As$_{2}$BGa$_{2}$Sb in P3m1, #156, (11$\bar{2}$0) slab, 9.7 Å film by PBEsol -> surface energy γ 0.73 J m-2
aluminum monoxycarbide in R3m, #160, (11$\bar{2}$0) slab, 6.5 Å film by PBE (remark: doubtful: it includes the strain energy of another functional's geometry) -> surface energy γ 1.35 J m-2
indium, film, in (111) orientation,, about 10 Å thick, with Sr for the outermost In by PBE+SOC (remark: doubtful) -> density of states within about 0.2 eV of the Fermi energy 0.807 states/eV per atom
GeP$_{2}$Si in Cm, #8, (010) slab, 5.2 Å film by PBEsol -> density of states within about 0.2 eV of the Fermi energy 0.493 states/eV per atom
Ga$_{2}$PSb in P3m1, #156, (11$\bar{2}$0) slab, 6.2 Å film by PBE -> mean nearest-neighbour distance 2.440 Å, slab thickness between the outermost nuclei 4.916 Å, shortest nearest-neighbor distance 2.335 Å
Mo$_{2}$SeTe$_{7}$W$_{2}$ in Pm, #6, bismuth incorporated on the tellurium sublattice (Bi$_{Te}$) (site 5 of 7), 1 in 14 by PET-MAD-S 1.6 (machine-learned potential) (remark: doubtful: it includes the strain energy of another functional's geometry) -> ΔE$_{sub}$ 1.18 eV
gallium(II) sulfide, nanosheet by PBE -> VBM depth below vacuum 6.28 eV
lautite (AsCuS), neutral arsenic self-interstitial (As$_{i}$), 24-atom cell by PBEsol (remark: doubtful) -> density of states within about 0.4 eV of the Fermi energy 0.198 states/eV per atom